First-principles data

crystal & symmetry & system & theory & remark & initial-state C 1s binding-energy shift from the perfect crystal (one atom 2.5 Å from the defect's centre) [eV] & initial-state C 1s binding-energy shift from the perfect crystal (mean over 2 atoms 2.9 Å from the defect's centre) [eV] & initial-state C 1s binding-energy shift from the perfect crystal (mean over 2 atoms 3.0 Å from the defect's centre) [eV] & initial-state C 1s binding-energy shift from the perfect crystal (one atom 3.4 Å from the defect's centre) [eV] & initial-state C 1s binding-energy shift from the perfect crystal (mean over 2 atoms 3.6 Å from the defect's centre) [eV] \\
\hline
4H-silicon carbide & P6_3mc & O replacing C neighboring Sc replacing Si, 4H polytype, charge -1, on the C site with 4 Si at 1.88 to 1.90 Å and the Si site with 4 C at 1.88 to 1.89 Å & DFT-r2SCAN & such values missed their lab check & -1.12 & -1.26 & -0.41 & -0.50 & -0.21 \\